Computed values

BCl3 on fluorinated α-Al2O3(0001) with a terminal F coverage of 5.1 nm⁻² and a bridging F coverage of 5.1 nm⁻², coverage 0.73 × 10¹⁴ cm⁻², molecular state; r2SCAN+rVV10 (remark: at best metastable, as a reacted form is lower in r2SCAN+rVV10); shortest Cl-Al bond length between adsorbate and surface 2.29 Å; shortest B-F bond length between adsorbate and surface 1.56 Å; largest change in B–Cl bond distance upon adsorption 0.259 Å